DFT results

## A15 Cr3Ge
DFT (LDA) results
ΔEf: -0.18 eV per atom

## TaCoGe (P4/nmm), on the lattice of ZrCoGe
DFT-r2SCAN results
theoretical E_gap: 0.00 eV